Simulation summary

Task: estimate the PBEsol result for InSc2Y3N6 in No. 8 (strained +3% in shear between [100] and [010]).
Answer: mean nearest-neighbor separation 2.279 angstrom, shortest N–neighbor distance in the first coordination shell 2.247 angstrom and longest center-to-vertex distance in the N coordination polyhedron 2.453 angstrom

Task: estimate the PBEsol result for V3HfO8 in No. 47 (at the lattice parameters of TiV3O8).
Answer: mean nearest-neighbor separation 1.893 angstrom and ⟨dNN⟩ (Hf site, 6-fold coordination) 1.988 angstrom

Q: What does r²SCAN give for Hf3NbO8 in P-4m2 (+1.6% biaxial strain in the (110) plane, other dimensions held)?
A: The mean nearest-neighbor separation is 2.048 angstrom, the shortest Nb–neighbor distance in the first coordination shell is 2.036 angstrom and the longest center-to-vertex distance in the Nb coordination polyhedron is 2.036 angstrom.

Q: What does r²SCAN give for Pt6TiSi2 in P-6 (-3% biaxial strain in the (0001) plane, other dimensions held)?
A: The mean nearest-neighbor separation is 2.442 angstrom, the shortest Ti–neighbor distance in the first coordination shell is 2.430 angstrom and the longest center-to-vertex distance in the Ti coordination polyhedron is 2.680 angstrom.

Task: estimate the PBE result for SnWO5 in I4mm (on the lattice of VWO5).
Answer: mean nearest-neighbor separation 1.813 angstrom and ⟨dNN⟩ (Sn site, 5-fold coordination) 1.909 angstrom

Task: estimate the r²SCAN result for Ga3AsP2O12 in No. 5 ((001) biaxial strain, ε∥ = +1.6%, ε⊥ = 0).
Answer: mean nearest-neighbor separation 1.625 angstrom, shortest O–neighbor distance in the first coordination shell 1.529 angstrom and longest center-to-vertex distance in the O coordination polyhedron 1.840 angstrom

Q: What does PBE give for Ir4GaLiO8 in No. 216 (at the lattice parameters of LiInIr4O8)?
A: The mean nearest-neighbor separation is 2.095 angstrom and the ⟨dNN⟩ (Ga site, 4-fold coordination) is 2.168 angstrom.

Q: What does PBE give for AlGa2BAs4 in No. 6 (+1.5% [100] uniaxial strain, lateral dimensions fixed)?
A: The mean nearest-neighbor separation is 2.309 angstrom, the shortest Al–neighbor distance in the first coordination shell is 2.453 angstrom and the longest center-to-vertex distance in the Al coordination polyhedron is 2.485 angstrom.

Task: estimate the PBEsol result for Al2Ga2P3As in No. 6 (+3.6% [100] uniaxial strain, lateral dimensions fixed).
Answer: mean nearest-neighbor separation 2.393 angstrom, shortest Ga–neighbor distance in the first coordination shell 2.373 angstrom and longest center-to-vertex distance in the Ga coordination polyhedron 2.484 angstrom

Task: estimate the PBEsol result for antifluorite dipotassium selenide ((001) biaxial strain, ε∥ = +3%, ε⊥ = 0).
Answer: mean nearest-neighbor separation 3.365 angstrom, shortest Se–neighbor distance in the first coordination shell 3.365 angstrom and longest center-to-vertex distance in the Se coordination polyhedron 3.365 angstrom

Q: What does PBEsol give for a two-dimensional structure of Ge2SSe (biaxial in-plane strain ε = +1%)?
A: The mean nearest-neighbor separation is 2.437 angstrom, the height difference Δz between the highest and lowest atoms is 2.480 angstrom, the shortest Ge–neighbor distance in the first coordination shell is 2.362 angstrom and the longest center-to-vertex distance in the Ge coordination polyhedron is 3.017 angstrom.

Task: estimate the PBE result for Si2CGe in No. 8 (+3% [100] uniaxial strain, lateral dimensions fixed).
Answer: mean nearest-neighbor separation 2.092 angstrom, shortest Si–neighbor distance in the first coordination shell 1.907 angstrom and longest center-to-vertex distance in the Si coordination polyhedron 2.498 angstrom

Task: estimate the r²SCAN result for Al10MoW in No. 149 (+1.5% [1-100] uniaxial strain, lateral dimensions fixed).
Answer: mean nearest-neighbor separation 2.741 angstrom, shortest Al–neighbor distance in the first coordination shell 2.734 angstrom and longest center-to-vertex distance in the Al coordination polyhedron 2.893 angstrom

Q: What does PBEsol give for Nb2TaK3O9 in No. 99 (+3% [110] uniaxial strain, lateral dimensions fixed)?
A: The mean nearest-neighbor separation is 2.130 angstrom, the shortest Nb–neighbor distance in the first coordination shell is 1.894 angstrom and the longest center-to-vertex distance in the Nb coordination polyhedron is 2.132 angstrom.

Q: What does PBEsol give for a two-dimensional structure of MoS2 (molybdenum(IV) sulfide) (uniaxial ε = +3% along the shortest lattice translation)?
A: The mean nearest-neighbor separation is 2.383 angstrom, the height difference Δz between the highest and lowest atoms is 3.095 angstrom, the shortest Mo–neighbor distance in the first coordination shell is 2.383 angstrom, the longest center-to-vertex distance in the Mo coordination polyhedron is 2.407 angstrom and the lateral strain ε_lat (in-plane) is -0.734 %.

Q: What does PBEsol give for cubic gallium(III) arsenide ((110) biaxial strain, ε∥ = +2%, ε⊥ = 0)?
A: The mean nearest-neighbor separation is 2.476 angstrom, the shortest As–neighbor distance in the first coordination shell is 2.476 angstrom and the longest center-to-vertex distance in the As coordination polyhedron is 2.492 angstrom.

Task: estimate the PBEsol result for CuSeO4 (copper(II) selenate) in No. 63 (+1.5% [100] uniaxial strain, lateral dimensions fixed).
Answer: mean nearest-neighbor separation 1.722 angstrom, shortest O–neighbor distance in the first coordination shell 1.664 angstrom and longest center-to-vertex distance in the O coordination polyhedron 1.704 angstrom

Task: estimate the PBEsol result for HgCd7S8 in No. 8 ((010) biaxial strain, ε∥ = +2%, ε⊥ = 0).
Answer: mean nearest-neighbor separation 2.557 angstrom, shortest Hg–neighbor distance in the first coordination shell 2.578 angstrom and longest center-to-vertex distance in the Hg coordination polyhedron 2.586 angstrom

Task: estimate the PBEsol result for Sc3In2N5 in No. 166 (at the lattice parameters of Y2Sc3N5).
Answer: mean nearest-neighbor separation 2.304 angstrom and ⟨dNN⟩ (In site, 6-fold coordination) 2.351 angstrom

Task: estimate the PBEsol result for SnAlCuMn in No. 99 ((001) biaxial strain, ε∥ = +3.6%, ε⊥ = 0).
Answer: mean nearest-neighbor separation 2.680 angstrom, shortest Al–neighbor distance in the first coordination shell 2.604 angstrom and longest center-to-vertex distance in the Al coordination polyhedron 2.655 angstrom

Task: estimate the PBEsol result for La2Ti2O7 (lanthanum dititanate) in No. 227 (at the lattice parameters of La2Zr2O7).
Answer: mean nearest-neighbor separation 2.122 angstrom and ⟨dNN⟩ (Ti site, 6-fold coordination) 2.046 angstrom

Task: estimate the PBE result for YHF in No. 216 (at the lattice parameters of ScHF).
Answer: mean nearest-neighbor separation 2.206 angstrom and ⟨dNN⟩ (Y site, 8-fold coordination) 2.206 angstrom

Task: estimate the LDA result for Hf2CaBaO6 in No. 38 (at the lattice parameters of BaSrHf2O6).
Answer: mean nearest-neighbor separation 2.133 angstrom and ⟨dNN⟩ (Ca site, 12-fold coordination) 2.875 angstrom

Task: estimate the PBEsol result for TiTaCo8Cu2 in R3m (-3% uniaxial strain along [0001], other dimensions held).
Answer: mean nearest-neighbor separation 2.378 angstrom, shortest Cu–neighbor distance in the first coordination shell 2.610 angstrom and longest center-to-vertex distance in the Cu coordination polyhedron 2.814 angstrom

Q: What does PBEsol give for ZrSc2SrO6 in No. 123 (at the lattice parameters of SrSc2TiO6)?
A: The mean nearest-neighbor separation is 2.123 angstrom and the ⟨dNN⟩ (Zr site, 12-fold coordination) is 2.605 angstrom.

Q: What does PBE give for GaSc2N3 in No. 139 (at the lattice parameters of Sc2InN3)?
A: The mean nearest-neighbor separation is 2.248 angstrom and the ⟨dNN⟩ (Ga site, 6-fold coordination) is 2.279 angstrom.

Task: estimate the r²SCAN result for HfSr2O4 in No. 139 (at the lattice parameters of Sr2TiO4).
Answer: mean nearest-neighbor separation 2.101 angstrom and ⟨dNN⟩ (Hf site, 6-fold coordination) 1.992 angstrom

Q: What does PBE give for Al3InO6 in No. 8 (at the lattice parameters of InGa3O6)?
A: The mean nearest-neighbor separation is 1.891 angstrom and the mean radius of the first coordination shell around the aluminum site is 1.992 angstrom.

Q: What does PBE give for AlCoTaTi in No. 47 (strained +1.12% in shear between [001] and [100])?
A: The mean nearest-neighbor separation is 2.689 angstrom, the shortest Ti–neighbor distance in the first coordination shell is 2.689 angstrom and the longest center-to-vertex distance in the Ti coordination polyhedron is 2.876 angstrom.

Task: estimate the LDA result for B1 hafnium monocarbide (strained +1.12% in shear between [001] and [110]).
Answer: mean nearest-neighbor separation 2.289 angstrom, shortest Hf–neighbor distance in the first coordination shell 2.289 angstrom and longest center-to-vertex distance in the Hf coordination polyhedron 2.289 angstrom

Q: What does PBE give for Cu2Sb-type dimanganese antimonide ((001) biaxial strain, ε∥ = -2.4%, ε⊥ = 0)?
A: The mean nearest-neighbor separation is 2.642 angstrom, the shortest Sb–neighbor distance in the first coordination shell is 2.701 angstrom and the longest center-to-vertex distance in the Sb coordination polyhedron is 2.749 angstrom.

Task: estimate the PBEsol result for VTaO5 in No. 11 ((001) biaxial strain, ε∥ = +2.4%, ε⊥ = 0).
Answer: mean nearest-neighbor separation 1.800 angstrom, shortest V–neighbor distance in the first coordination shell 1.587 angstrom and longest center-to-vertex distance in the V coordination polyhedron 1.985 angstrom